Computed values

Crystal & Symmetry & Case & experimental value & Theory & Result \\
\hline
GeN$_4$Pb$_2$Zr & Cm, monoclinic & under biaxial strain of -3% in the (100) plane, other dimensions fixed & - & PET-MAD-S 1.6 (machine-learned potential) & strain energy per atom 19.41 meV/atom; mean in-plane stress (negative in compression) -6.752 GPa \\
AlTaO4 & P-1 & P-1 order with 71% unlike pairs & AlTaO4 (alumotantite, Pbcn): density 7.47 g/cm³ & PBE & density ρ 6.258 g/cm³; average nearest-neighbor distance 1.857 angstrom; a-axis length 6.401 angstrom; unit-cell edge length b 7.491 angstrom; c lattice constant 7.566 angstrom \\
wurtzite SZn & P6$_3$mc, hexagonal & wurtzite starting geometry & band gap 3.91 eV (2H, 2 K, gap at Gamma) & HSEsol & theoretical minimum direct band gap 3.296 eV \\
B$_3$N$_4$Sc & P-6m2, hexagonal & - & - & rev-vdW-DF2 & V/N 10.8 A^3/atom \\